Computed values

PBE0 run on K4Na2SbBi (P-6m2) finished: calculated VBM–CBM gap = 1.22 eV